VBa3O5(110) surface (I4/mcm, no. 140), top layer 2 O, then Ba2V2O4, from the bulk band edges
functional: r2SCAN+U
electron affinity: 2.45 eV

GaYO3(100) surface (C2/c, no. 15), top layer Ga, then O and 2 O, from the bulk band edges
functional: DFT-HSE06
electron affinity: 3.53 eV

Mn2LiO4(100) surface (C2/m, no. 12), top layer Mn2O4, then Li, from the bulk band edges
functional: r2SCAN+U
electron affinity: 5.60 eV

YKO2(10-14) surface (R-3m, no. 166), top layer O, then KY, from the bulk band edges
functional: DFT-r2SCAN
electron affinity: -0.21 eV

Rb3AsO4 (Pnma), (010) surface, ending in Rb over O, from the bulk band edges
functional: DFT-r2SCAN
electron affinity: 0.09 eV

tetragonal Na3PS4(101) surface, top layer a half-occupied layer of Na, then Na, from the bulk band edges
functional: DFT-HSE06
electron affinity: 1.52 eV

TiIn2O3(101) surface (Pnma, no. 62), top layer In, then In and O, from the bulk band edges
functional: DFT-HSE06
electron affinity: 3.15 eV

Ba5In2Al2IrO13Cl (P63/mmc), (0001) surface, ending in half a plane of BaOCl over Al, from the bulk band edges
functional: DFT-r2SCAN
electron affinity: 4.22 eV

ordered GeTe0.8Se0.2(101) surface (C2/m, no. 12), top layer Ge5Te4Se, then Ge5Te4Se, from the bulk band edges
functional: r2SCAN+rVV10
electron affinity: 3.95 eV

PdAu2F8 (P21/c), (10-1) surface, ending in F over AuF2 (out of AuF3), F (out of AuF3) and Pd, from the bulk band edges
functional: DFT-r2SCAN
electron affinity: 6.48 eV

Bi2Ga4O9 (Pbam), (001) surface, ending in half a plane of Bi2O2 over 2 O, from the bulk band edges
functional: DFT-HSE06
electron affinity: 1.65 eV

VHfO4(110) surface (C2/m, no. 12), top layer O, then O and V, from the bulk band edges
functional: DFT-HSE06
electron affinity: 3.84 eV

RuBiSbO6(10-10) surface (P-31c, no. 163), top layer a half-occupied layer of Bi2O4, then RuSb, from the bulk band edges
functional: DFT-HSE06
electron affinity: 4.20 eV

RhCuSr3O6(11-1) surface (C2/c, no. 15), top layer Sr, then Sr and 2 O, from the bulk band edges
functional: DFT-r2SCAN
electron affinity: 2.46 eV

ilmenite MnCoO3(10-14) surface, top layer O, then 2 O, from the bulk band edges
functional: r2SCAN+U
electron affinity: 5.26 eV

InAgTeSe(101) surface (I212121, no. 24), top layer Te, then In, from the bulk band edges
functional: DFT-HSE06
electron affinity: 4.73 eV